DFT (r2SCAN) run on Ti4RuPd in P4/mmm, (101) surface, 11.7 Å film finished: avg. NN distance r_NN = 2.617 Å, film thickness measured between the outermost atomic centers = 10.68 Å, closest atom–atom distance = 2.417 Å
DFT-PBEsol run on ScRu₂Bi, (110)-oriented film, approx. thickness 9 Å, Os instead of the outermost Ru finished: avg. NN distance r_NN = 2.683 Å, distance between the outermost atomic planes = 7.687 Å, first-neighbor distance from a substitutional site to the film's host atoms = 2.592 Å